{"formula": "chalcopyrite SnMgP2", "xc": "Boltzmann equation in r²SCAN+rVV10", "share of the lattice thermal conductivity that is tunnelling between modes at 300 K by the Boltzmann equation in r2SCAN [%]": 1.00, "ratio of the best direction's lattice thermal conductivity to the worst's at 300 K by the Boltzmann equation in r2SCAN": 1.13, "lattice thermal conductivity in its worst direction at 300 K by the Boltzmann equation in r2SCAN [W/(m K)]": 17.92, "mean width of the phonons, as a share of their frequency, at 300 K by the Boltzmann equation in r2SCAN [%]": 0.80, "mean lattice thermal conductivity in r2SCAN with dispersion forces at 300 K [W/(m K)]": 18.7}
{"formula": "MgAg2GeS4", "sg": "Pc, monoclinic", "case": "temperature: 600, bands: hse06, carriers: electrons, doping: 19", "xc": "r²SCAN's bands fitted to HSE06's (with spin-orbit coupling)", "band gap of the bands used, in HSE06 with spin-orbit coupling [eV]": 2.59}